When Zn3SeTe2 [Cc, no. 9] is calculated with PBEsol, the lowest optical phonon at the zone centre (negative if imaginary) is 44.30 cm⁻¹.

When a neutral Hf vacancy (site 3 of 4) in Hf4SnS7Se3 [P3m1] (45-atom cell, from the pure elements) is calculated with rVV10, the formation energy is 7.05 eV.

We ran HSE06 on the As(P)^× defect (site 2 of 7) in In7AlP7As [Pm, no. 6] (32-atom supercell, elemental reference states) (remark: doubtful: it includes the strain energy of another functional's geometry) and found that its formation energy is -0.01 eV.

When the (100) surface of TaVMo [P4/nmm] (7.8 Å film) is calculated with TM, the work function is 4.00 eV.

When GeB2O3F2 [Cm, no. 8] is calculated with rev-vdW-DF2, the volume is 9.8 Å³/atom.

We ran HISS on the (001) surface plane of wolframite-type iron vanadate (slab thickness = 9.5 Å) (remark: not the ground state) and found that its ionization energy is 8.57 eV.

We ran PBEsol on RuOs2P12 [P-1, no. 2] and found that its volume is 15.4 Å³/atom.

We ran r2SCAN on V6CrMo4In [Imm2, no. 44] and found that its mean distance from Mo to its 8 nearest neighbours is 2.649 Å.